{"compound": "Sr-site-substituted SrTiO3 in the perovskite structure (4 Ba per 8 f.u.)", "system": "one quasi-random cell, (001) film clamped to the lattice of LaNiO3, space group P42mc", "method": "HSE06 on r2SCAN+rVV10 geometries", "remark": "not checked against measurements; functionals give different forms of the perovskite cell; for one orientation of the dopants", "computed energy gap [eV]": 3.5}
{"compound": "calcium-doped HfO2, antipolar orthorhombic phase (Pbca), 3.12% of cation sites doped, 1.56% of oxygen sites vacant as compensation", "system": "in-plane cell vectors of the polar phase's (001) plane scaled by +3% biaxial strain, own orientation of lowest energy, one special quasi-random Hf31CaO63 cell", "method": "DFT-PBEsol", "remark": "not checked against measurements", "computed energy gap (counting any defect levels) [eV]": 4.0}
{"compound": "tetragonal HfO2 (P42/nmc) with cation sites 3.12% occupied by Si and O sites 1.56% vacant, uncompensated", "system": "zero external stress, random alloy modelled by one Hf31SiO63 SQS", "method": "r2SCAN+rVV10", "remark": "not checked against measurements", "computed energy gap (counting any defect levels) [eV]": 1.8}
{"compound": "monolayer HfS2 on a polar monolayer of α-In2Se3-type Ga2S3", "system": "1×1 on 1×1 cells, the polar layer strained to fit, the polar layer's dipole towards HfS2, which lies on its fourfold side", "method": "rev-vdW-DF2", "remark": "not checked against measurements", "computed energy gap [eV]": 0.2}
{"compound": "barium-doped HfO2 in the polar Pca2_1 phase, Ba on 3.12% of cation sites with compensating V_O on 1.56% of O sites", "system": "(111) film, 0% biaxial strain, Hf31BaO63 SQS cell, homogeneous polarization switching via Pbcm with O crossing the cation planes", "method": "HSE06 on r2SCAN+rVV10 geometries", "computed energy gap (at the transition state) [eV]": 5.2}
{"compound": "Y-substituted Al0.75Sc0.25N in the rocksalt structure (Y cation-site fraction 16.7%)", "system": "zero external stress, random alloy modelled by one Al28Sc12Y8N48 SQS", "method": "DFT (LDA)", "remark": "the same calculation in HSE06 missed its lab check", "computed energy gap (counting any defect levels) [eV]": 0.8}
{"compound": "perovskite BaTiO3 with 1 Ba vacancy and 1 O vacancy in 8 formula units", "system": "lowest arrangement found, stress-free, space group Cm", "method": "DD-PBE0 on r2SCAN+rVV10 geometries", "remark": "not checked against measurements", "computed energy gap [eV]": 3.6}
{"compound": "layered hexagonal (held flat) GaN with As on 8.33% of the anion sites", "system": "Ga48N44As4 supercell, zero stress", "method": "DFT-PBEsol", "remark": "the same calculation in HSE06 missed its lab check", "computed energy gap (counting any defect levels) [eV]": 0.9}
{"compound": "antipolar orthorhombic (Pbca) Hf0.5Zr0.5O2 with Si on 6.25% of the cation sites", "system": "clamped to the polar phase's (111) plane at -3% biaxial strain, in its own lowest orientation, one quasi-random Hf15Zr15Si2O64 cell", "method": "DFT (LDA)", "remark": "not checked against measurements", "computed energy gap (counting any defect levels) [eV]": 3.5}
{"compound": "tetragonal (P42/nmc) HfO2 with Y on 12.5% of the cation sites and compensating vacancies on 3.12% of the O sites", "system": "stress-free, one quasi-random Hf28Y4O62 cell", "method": "DFT-PBEsol", "remark": "not checked against measurements; the tetragonal cell is distorted, and is tetragonal only on average", "computed energy gap (counting any defect levels) [eV]": 4.3}
{"compound": "wurtzite Al0.75Sc0.25N with Y on 16.7% of the cation sites", "system": "(0001) film at -3% biaxial strain, one quasi-random Al28Sc12Y8N48 cell, uniform polarization reversal through the layered hexagonal structure", "method": "HSE06 on r2SCAN+rVV10 geometries", "computed energy gap (at the transition state) [eV]": 2.5}
{"compound": "Mg-doped anatase TiO2 (1 Mg substituting for Ti and 1 interstitial Mg per 16 formula units)", "system": "lowest-energy configuration found, zero stress, space group Pmm2", "method": "DD-PBE0 on r2SCAN+rVV10 geometries", "remark": "not checked against measurements", "computed energy gap [eV]": 3.4}
{"compound": "polar orthorhombic (Pca21) Hf0.5Zr0.5O2 with Ge on 18.8% of the cation sites", "system": "no applied stress, one quasirandom Hf13Zr13Ge6O64 supercell, single-domain homogeneous reversal, Pbcm-mediated, O crossing from one side of the cation planes to the other", "method": "HSE06 on r2SCAN+rVV10 geometries", "remark": "the polar phase is strongly distorted", "computed energy gap (at the transition state) [eV]": 4.7}
{"compound": "Mg-doped wurtzite ZnO with Mg on 33.3% of cation sites", "system": "(0001) thin film, -2% epitaxial strain, one Zn32Mg16O48 SQS supercell, lowest unconstrained path found for ferroelectric switching of 48 f.u.", "method": "HSE06 on r2SCAN+rVV10 geometries", "computed energy gap (at the transition state) [eV]": 3.3}
{"compound": "tetragonal (P42/nmc) Hf0.5Zr0.5O2:Sb with Sb at a cation-site fraction of 12.5% and compensating V_O at an O-site fraction of 3.12%", "system": "zero external stress, random alloy modelled by one Hf14Zr14Sb4O62 SQS", "method": "DFT (LDA)", "remark": "not checked against measurements; the tetragonal cell is distorted, and is tetragonal only on average", "computed energy gap (counting any defect levels) [eV]": 2.7}
{"compound": "(100) 180° DW in polar Pca21-phase HfO2", "system": "with the tetragonal pattern kept and the polar layers in register", "method": "r2SCAN+rVV10", "remark": "not checked against measurements", "computed energy gap (of a single domain, on the supercell's k-mesh) [eV]": 5.0, "computed energy gap (with the walls, on the supercell's k-mesh) [eV]": 4.8, "valence-band edge shift with respect to the single domain [eV]": 0.06, "conduction-band edge shift relative to a single domain [eV]": -0.10}
{"compound": "magnesium-doped ZrO2 in the polar Pca2_1 phase, Mg on 3.12% of cation sites with compensating V_O on 1.56% of O sites", "system": "(001) epitaxial film, +2% biaxial strain, alloy modeled by one Zr31MgO63 SQS", "method": "HSE06 on r2SCAN+rVV10 geometries", "remark": "not checked against measurements", "computed energy gap (counting any defect levels) [eV]": 5.1}
{"compound": "antipolar o-Hf0.5Zr0.5O2 (Pbca) with Ge substituted at 6.25% of the cation sites", "system": "in-plane cell vectors of the polar phase's (111) plane scaled by 0% biaxial strain, own orientation of lowest energy, one special quasi-random Hf15Zr15Ge2O64 cell", "method": "DFT (LDA)", "remark": "not checked against measurements", "computed energy gap (counting any defect levels) [eV]": 3.4}
{"compound": "periodic (110) heterostructure of rutile-structured TiO2 and SiO2", "system": "2 and 1 cation planes in turn, stress-free, space group Cmcm", "method": "HSE06 on r2SCAN+rVV10 geometries", "remark": "not checked against measurements; functionals give different space groups; one mode may be slightly unstable", "computed energy gap [eV]": 3.0}
{"compound": "rock salt AlN with Ca on 12.5% of the cation sites and Zr on 12.5% of the cation sites", "system": "stress-free, one quasi-random Al36Ca6Zr6N48 cell", "method": "HSE06 on r2SCAN+rVV10 geometries", "remark": "this method missed its lab check", "computed energy gap (counting any defect levels) [eV]": 2.6}
{"compound": "layered hexagonal (held flat) GaN with Sc on 33.3% of the cation sites", "system": "clamped to the wurtzite phase's (0001) plane at 0% biaxial strain, one quasi-random Ga32Sc16N48 cell", "method": "DFT-r2SCAN", "remark": "the same calculation in HSE06 missed its lab check", "computed energy gap (counting any defect levels) [eV]": 2.5}
{"compound": "monoclinic (P21/c) Hf0.5Zr0.5O2 with La on 6.25% of the cation sites, Al on 6.25% of the cation sites and compensating vacancies on 3.12% of the O sites", "system": "stress-free, one quasi-random Hf14Zr14La2Al2O62 cell", "method": "HSE06 on r2SCAN+rVV10 geometries", "remark": "not checked against measurements", "computed energy gap (counting any defect levels) [eV]": 5.4}
{"compound": "chromium-doped ZrO2, antipolar orthorhombic phase (Pbca), 12.5% of cation sites doped, 3.12% of oxygen sites vacant as compensation", "system": "zero external stress, random alloy modelled by one Zr28Cr4O62 SQS", "method": "HSE06 on r2SCAN+rVV10 geometries", "remark": "not checked against measurements", "computed energy gap (counting any defect levels) [eV]": 4.2}
{"compound": "(Li, Ga)-codoped w-ZnO with Li on 4.17% and Ga on 4.17% of cation sites", "system": "zero external stress, random alloy modelled by one Zn44Li2Ga2O48 SQS", "method": "DFT-HSE06", "remark": "this method missed its lab check", "computed energy gap (counting any defect levels) [eV]": 2.5}
{"compound": "polar o-ZrO2 co-doped on the cation sublattice with Y (6.25%) and Nb (6.25%)", "system": "(001) epitaxial film, -2% biaxial strain, alloy modeled by one Zr28Y2Nb2O64 SQS", "method": "HSE06 on r2SCAN+rVV10 geometries", "remark": "not checked against measurements", "computed energy gap (counting any defect levels) [eV]": 4.7}
{"compound": "anatase TiO2 supercell of 16 formula units with 1 Ti replaced by Ba and 2 H added interstitially", "system": "lowest-energy config. found, stress σ = 0, s.g. C2", "method": "DFT (LDA)", "remark": "not checked against measurements", "computed energy gap [eV]": 2.1}
{"compound": "anatase TiO2 co-doped with 2 V on Ti and 2 N on O sites per 8 formula units", "system": "lowest-energy config. found, stress σ = 0, s.g. P21", "method": "r2SCAN+rVV10", "remark": "not checked against measurements", "computed energy gap [eV]": 1.5}
{"compound": "Ruddlesden-Popper Sr3Ti2O7 with 2 Sn for Ti in 2 formula units", "system": "lowest arrangement found, stress-free, space group P21/m", "method": "HSE06 on r2SCAN+rVV10 geometries", "remark": "not checked against measurements", "computed energy gap [eV]": 5.0}
{"compound": "layered hexagonal (held flat) Al0.67Sc0.33N with B on 16.7% of the cation sites", "system": "clamped to the wurtzite phase's (0001) plane at -1% biaxial strain, one quasi-random Al24Sc16B8N48 cell", "method": "HSE06 on r2SCAN+rVV10 geometries", "remark": "this method missed its lab check", "computed energy gap (counting any defect levels) [eV]": 2.7}
{"compound": "monoclinic (P21/c) ZrO2 with Ge on 25% of the cation sites", "system": "stress-free, one quasi-random Zr24Ge8O64 cell", "method": "HSE06 on r2SCAN+rVV10 geometries", "remark": "not checked against measurements; the monoclinic phase is strongly distorted", "computed energy gap (counting any defect levels) [eV]": 5.0}
{"compound": "Sc-doped wurtzite AlN with Sc on 25% of cation sites", "system": "(0001) epitaxial film, +3% biaxial strain, alloy modeled by one Al36Sc12N48 SQS", "method": "DFT-PBEsol", "remark": "the same calculation in HSE06 missed its lab check", "computed energy gap (counting any defect levels) [eV]": 2.7}
{"compound": "polar orthorhombic (Pca21) HfO2 with Ce on 6.25% of the cation sites", "system": "(001) epitaxial film, +2% biaxial strain, alloy modeled by one Hf30Ce2O64 SQS", "method": "HSE06 on r2SCAN+rVV10 geometries", "remark": "not checked against measurements", "computed energy gap (counting any defect levels) [eV]": 3.9}